First-principles data

DFT-LDA predicts that BaSr2Tl3S3Cl3 in Cm (remark: doubtful: it includes the strain energy of another functional's geometry) has an energy of mixing from SrTlSCl and BaTlSCl in the R3m structure of -1.493 meV/atom.